Within PBEsol ΔSCF on r²SCAN+rVV10 geometries, a surface Cu atom (bonded to 2 O; 0.9 Å below the adsorbate-free surface's top heavy atom; one of 2 alike) beside reacted trisilylamine (split into H8NSi3 (on Cu and O) and H (on Cu)) on pristine Cu₂O (111) facet (adsorbed at an areal density of 0.81/nm²) (remark: its lab check passed, but had no case like this; another termination may be more stable; the surface is metastable, as it has a lower form; other products may be lower; less sure for a transition metal in a compound) is found to have a copper 2p3/2 core-electron binding energy shift (ΔCEBE) from the same level in the substrate of 0.22 eV.
Within RPBE ΔSCF on r²SCAN+rVV10 geometries, a Cu atom (in C10H14CuO4; bonded to 2 O and C, and to 3 Cu of the surface) of the adsorbed product of the step Cu(acac)2 → Cu(acac)* + acac* on bare Cu(111) slab (adsorbed at an areal density of 1.14/nm²) (remark: not checked against measurements; the product may have lower forms; less sure for a transition metal in a compound) is found to have a core-level Cu 2p3/2 binding-energy shift (relative to Cu bonded to 2 O and 2 C in gaseous Cu(hfac)(vtms), after adding the adsorbate-free surface's work function) of -3.07 eV.